Computed values

Pd5CuIn2 (Pbam)
functional: r²SCAN
volume-normalized absorption cross section of a small nanosphere in water (400–700 nm): 19 μm²/μm³
volume-normalized absorption cross section of a small nanosphere in water (700–1350 nm): 3.7 μm²/μm³

monoclinic Zn8Au2Pt (C2/m, monoclinic)
functional: r²SCAN
volume-normalized absorption cross section of a small nanosphere in water (400–700 nm): 16 μm²/μm³
volume-normalized absorption cross section of a small nanosphere in water (700–1350 nm): 2.5 μm²/μm³

CaY3Pd4 (P4/mmm)
functional: r²SCAN
volume-normalized absorption cross section of a small nanosphere in water (400–700 nm): 34 μm²/μm³
volume-normalized absorption cross section of a small nanosphere in water (700–1350 nm): 6.9 μm²/μm³

tetragonal Al6AuLa (P4/mmm, tetragonal)
functional: r²SCAN
volume-normalized absorption cross section of a small nanosphere in water (400–700 nm): 11 μm²/μm³
volume-normalized absorption cross section of a small nanosphere in water (700–1350 nm): 4.7 μm²/μm³

tetragonal SnInPt2Sr (P4/nmm, tetragonal)
functional: r²SCAN
volume-normalized absorption cross section of a small nanosphere in water (400–700 nm): 30 μm²/μm³
volume-normalized absorption cross section of a small nanosphere in water (700–1350 nm): 5.6 μm²/μm³

trigonal Hf6O (P-31m, trigonal)
functional: r²SCAN
volume-normalized absorption cross section of a small nanosphere in water (400–700 nm): 12 μm²/μm³
volume-normalized absorption cross section of a small nanosphere in water (700–1350 nm): 4.8 μm²/μm³

tetragonal Pt2IrZr (P4/mmm, tetragonal)
functional: r²SCAN
volume-normalized absorption cross section of a small nanosphere in water (400–700 nm): 7.2 μm²/μm³
volume-normalized absorption cross section of a small nanosphere in water (700–1350 nm): 3.8 μm²/μm³

CaV2As2 (I4/mmm)
functional: r²SCAN
volume-normalized absorption cross section of a small nanosphere in water (400–700 nm): 16 μm²/μm³
volume-normalized absorption cross section of a small nanosphere in water (700–1350 nm): 7.6 μm²/μm³

monoclinic Ir2La3O (C2/c, monoclinic)
functional: r²SCAN
volume-normalized absorption cross section of a small nanosphere in water (400–700 nm): 13 μm²/μm³
volume-normalized absorption cross section of a small nanosphere in water (700–1350 nm): 5.1 μm²/μm³

orthorhombic In5MgY6 (Cmmm, orthorhombic)
functional: r²SCAN
volume-normalized absorption cross section of a small nanosphere in water (400–700 nm): 15 μm²/μm³
volume-normalized absorption cross section of a small nanosphere in water (700–1350 nm): 3.4 μm²/μm³

tetragonal ordered In2.5Ga0.5Sn2 (P4/mmm, tetragonal)
functional: r²SCAN
volume-normalized absorption cross section of a small nanosphere in water (400–700 nm): 4.8 μm²/μm³
volume-normalized absorption cross section of a small nanosphere in water (700–1350 nm): 1.0 μm²/μm³

Cu2InSn2 (C2/c)
functional: r²SCAN
volume-normalized absorption cross section of a small nanosphere in water (400–700 nm): 7.7 μm²/μm³
volume-normalized absorption cross section of a small nanosphere in water (700–1350 nm): 2.0 μm²/μm³

hexagonal SnPtYb (P-62m, hexagonal)
functional: r²SCAN
volume-normalized absorption cross section of a small nanosphere in water (400–700 nm): 17 μm²/μm³
volume-normalized absorption cross section of a small nanosphere in water (700–1350 nm): 6.9 μm²/μm³

tetragonal BiSn2Sr2 (P4/mbm, tetragonal)
functional: r2SCAN+rVV10
volume-normalized absorption cross section of a small nanosphere in water (400–700 nm): 15 μm²/μm³
volume-normalized absorption cross section of a small nanosphere in water (700–1350 nm): 7.3 μm²/μm³

monoclinic InSbSe4 (P2/m, monoclinic)
functional: r2SCAN+rVV10
volume-normalized absorption cross section of a small nanosphere in water (400–700 nm): 6.3 μm²/μm³
volume-normalized absorption cross section of a small nanosphere in water (700–1350 nm): 4.9 μm²/μm³

Ca2LaAg2 (P4/mbm)
functional: r²SCAN
volume-normalized absorption cross section of a small nanosphere in water (400–700 nm): 33 μm²/μm³
volume-normalized absorption cross section of a small nanosphere in water (700–1350 nm): 6.5 μm²/μm³

monoclinic Al7Zn2Mo2 (C2/m, monoclinic)
functional: r²SCAN
volume-normalized absorption cross section of a small nanosphere in water (400–700 nm): 7.8 μm²/μm³
volume-normalized absorption cross section of a small nanosphere in water (700–1350 nm): 4.4 μm²/μm³

orthorhombic Ga4Pt2MgSc (Amm2, orthorhombic)
functional: r²SCAN
volume-normalized absorption cross section of a small nanosphere in water (400–700 nm): 15 μm²/μm³
volume-normalized absorption cross section of a small nanosphere in water (700–1350 nm): 5.6 μm²/μm³

tetragonal Rh5MnS (P4/mmm, tetragonal)
functional: r²SCAN
volume-normalized absorption cross section of a small nanosphere in water (400–700 nm): 12 μm²/μm³
volume-normalized absorption cross section of a small nanosphere in water (700–1350 nm): 3.5 μm²/μm³

hexagonal ordered Hf0.5Zr0.5Pd2Ga (P-6m2, hexagonal)
functional: r²SCAN
volume-normalized absorption cross section of a small nanosphere in water (400–700 nm): 11 μm²/μm³
volume-normalized absorption cross section of a small nanosphere in water (700–1350 nm): 9.4 μm²/μm³

hexagonal Mg6Ca2Ge3 (P-62m, hexagonal)
functional: r²SCAN
volume-normalized absorption cross section of a small nanosphere in water (400–700 nm): 12 μm²/μm³
volume-normalized absorption cross section of a small nanosphere in water (700–1350 nm): 4.5 μm²/μm³

tetragonal BiAu5Cu (P4/mmm, tetragonal)
functional: r²SCAN
volume-normalized absorption cross section of a small nanosphere in water (400–700 nm): 20 μm²/μm³
volume-normalized absorption cross section of a small nanosphere in water (700–1350 nm): 2.8 μm²/μm³

orthorhombic Au4CeSi2 (Cmmm, orthorhombic)
functional: r²SCAN
volume-normalized absorption cross section of a small nanosphere in water (400–700 nm): 18 μm²/μm³
volume-normalized absorption cross section of a small nanosphere in water (700–1350 nm): 5.7 μm²/μm³

cubic NiHfSb (F-43m, cubic)
functional: r²SCAN
volume-normalized absorption cross section of a small nanosphere in water (400–700 nm): 7.8 μm²/μm³
volume-normalized absorption cross section of a small nanosphere in water (700–1350 nm): 11 μm²/μm³

monoclinic In2Zn2Ba3 (C2/m, monoclinic)
functional: r²SCAN
volume-normalized absorption cross section of a small nanosphere in water (400–700 nm): 27 μm²/μm³
volume-normalized absorption cross section of a small nanosphere in water (700–1350 nm): 6.2 μm²/μm³

orthorhombic NiYGe (Pnma, orthorhombic)
functional: r²SCAN
volume-normalized absorption cross section of a small nanosphere in water (400–700 nm): 15 μm²/μm³
volume-normalized absorption cross section of a small nanosphere in water (700–1350 nm): 7.3 μm²/μm³

Y6Rh2Te3S (C2/m)
functional: r2SCAN+rVV10
volume-normalized absorption cross section of a small nanosphere in water (400–700 nm): 11 μm²/μm³
volume-normalized absorption cross section of a small nanosphere in water (700–1350 nm): 12 μm²/μm³

tetragonal Zn4PdY5 (P4/mmm, tetragonal)
functional: r²SCAN
volume-normalized absorption cross section of a small nanosphere in water (400–700 nm): 19 μm²/μm³
volume-normalized absorption cross section of a small nanosphere in water (700–1350 nm): 7.5 μm²/μm³

tetragonal Ga6PtBa (P4/mmm, tetragonal)
functional: r²SCAN
volume-normalized absorption cross section of a small nanosphere in water (400–700 nm): 15 μm²/μm³
volume-normalized absorption cross section of a small nanosphere in water (700–1350 nm): 5.4 μm²/μm³

rhombohedral MgCu6S6 (R-3m, rhombohedral)
functional: r²SCAN
volume-normalized absorption cross section of a small nanosphere in water (400–700 nm): 7.6 μm²/μm³
volume-normalized absorption cross section of a small nanosphere in water (700–1350 nm): 20 μm²/μm³

tetragonal Sn2AlNb5 (I4/mcm, tetragonal)
functional: r²SCAN
volume-normalized absorption cross section of a small nanosphere in water (400–700 nm): 13 μm²/μm³
volume-normalized absorption cross section of a small nanosphere in water (700–1350 nm): 4.7 μm²/μm³

hexagonal nickel (Ni) (P6_3/mmc, hexagonal)
functional: r²SCAN
volume-normalized absorption cross section of a small nanosphere in water (400–700 nm): 12 μm²/μm³
volume-normalized absorption cross section of a small nanosphere in water (700–1350 nm): 3.3 μm²/μm³